RPBE ΔSCF on r²SCAN+rVV10 geometries run on bare (111)-oriented rhodium surface, surface Rh atom (bonded to 9 Rh, and to C and Al of the adsorbate; 0.2 Å above the adsorbate-free surface's top heavy atom; one of 2 alike) beside intact adsorbed AlMe3, surface coverage 1.01 nm⁻² (remark: its lab check passed, but had no case like this) finished: core-level Rh 3d5/2 binding energy (from the Fermi level, calibrated to one measured line) = 307.16 eV, core-level Rh 3d5/2 binding-energy shift (relative to the substrate's own line) = -0.06 eV